First-principles data

Crystal & Space group & System & Method & Remark & Result \\
\hline
hexagonal zirconium rhodium indium germanide (Zr$_3$RhIn$_3$Ge$_2$) & P$\bar{6}$2m, hexagonal & - & PET-MAD-S 1.6 (machine-learned potential) & doubtful: the cell is unstable against strain in DFT & bulk modulus K 112 GPa \\
trigonal beryllium zinc telluride (BeZnTe$_2$) & P3m1, trigonal & (0001) biaxial strain, ε = -1.5% & vdW-DF3-opt1 & - & calculated direct gap E$_g$,dir 1.790 eV \\
rhombohedral barium strontium platinum silicide (BaSrPtSi) & R3m, rhombohedral & constrained to the BaSrPtGe lattice & HSE & - & near-Fermi-level density of states (DOS, window half-width ≈ 0.2 eV) 0.500 states/eV per atom; Fermi velocity averaged over the Fermi surface 3.734 10⁵ m/s \\
tetragonal intermetallic Nb$_2$Ni$_3$RhAl$_6$ & I4mm, tetragonal & at a pressure of 20 GPa & GGA-PBEsol & - & frequency of the lowest Γ-point optical mode (negative values denote imaginary frequencies) 145.8 cm^-1 \\
orthorhombic ordered In$_{0.2}$Ga$_{0.8}$P$_{0.6}$As$_{0.4}$ & Imm2, orthorhombic & - & r²SCAN+D4 & - & volume 22 Å³/atom \\
monoclinic strontium bismuth oxide (SrBi$_2$O$_4$) & C2/m, monoclinic & - & PET-MAD-S 1.6+D3(BJ) (machine-learned potential) & - & volume 18 Å³/atom \\
CoAl7 & P2/m & on the lattice of AgAl7 & WC & - & near-Fermi-level density of states (DOS, window half-width ≈ 0.2 eV) 0.513 states/eV per atom \\
In4Se3S & Cm & - & BEEF-vdW & - & electron effective mass 0.13 m_0 \\
monoclinic HfSn$_2$S$_4$Se$_2$ & Cm, monoclinic & (001) biaxial strain, ε = -2.4% & PBEsol0 & - & calculated band-gap energy 1.7 eV \\
monoclinic Co$_2$As$_2$O$_7$ & C2/m, monoclinic & at a pressure of 15 GPa & mBEEF & doubtful: the cell isn't fully relaxed & largest atomic spin magnetic moment 2.687 μ_B \\
Mg3Cd3S5Se & P3m1 & - & PET-OMAD-S (machine-learned potential) & - & frequency of the lowest Γ-point optical mode (negative values denote imaginary frequencies) 27.80 cm^-1; κ$_l$,avg (300 K) 7.349 W m-1 K-1; κ$_L$ perpendicular to c at 300 K 8.960 W m-1 K-1; phonon thermal conductivity along the c-axis at 300 K 4.127 W m-1 K-1; mean κ$_{lat}$ of the monoisotopic crystal at T = 300 K 7.621 W m-1 K-1 \\
cubic intermetallic NbPtCu$_4$ & F$\bar{4}$3m, cubic & (110) biaxial strain, ε = +1.6% & LDA & - & near-Fermi-level density of states (DOS, window half-width ≈ 0.2 eV) 0.590 states/eV per atom; strain energy E$_s$ 7.086 meV per atom; mean biaxial stress (tension positive) 5.626 GPa \\
orthorhombic Cd$_5$MgS$_4$Se$_2$ & Pmm2, orthorhombic & - & WC & - & calculated band-gap energy 1.2 eV \\
tetragonal intermetallic Au$_4$Cu & I4/mmm, tetragonal & - & r²SCAN+SOC & - & volume 16 Å³/atom \\
hexagonal vanadium molybdenum aluminum carbide (VMo$_2$AlC$_2$) & P6$_3$/mmc, hexagonal & - & r²SCAN & - & crystal density 6.920 g cm⁻³; mean nearest-neighbor separation 2.213 Å; cell parameter a 2.962 Å; c lattice constant 18.55 Å; mean V-site bond distance (CN = 6) 2.094 Å \\
cubic Rb$_3$TeH & Pm$\bar{3}$m, cubic & - & GGA-PBEsol & without LO-TO splitting & highest phonon wavenumber at q = 0 (without LO–TO splitting) 648 cm^-1 \\